With r²SCAN+rVV10//rev-vdW-DF2, we obtain for the reaction Ir(hfac)(CO)2* → Ir(hfac)(CO)* + CO* on Ir(111) precovered with 6.2 CH3 per nm² (1.61 nm² cell, hfac: hexafluoroacetylacetonate) (remark: the same calculation in rev-vdW-DF2 missed its lab check on clean surfaces' barriers) an activation barrier relative to the adsorbed reactant of 0.29 eV, an apparent activation barrier, referenced to the gas-phase reactant of -2.15 eV and a ΔΔE_TS (covered − clean, each vs. gas phase) of 1.18 eV. Calculations on the reaction Pt(PF3)* → Pt* + PF3* on Pt(111) with RPBE//rev-vdW-DF2 yield an activation barrier relative to the adsorbed reactant of 0.86 eV.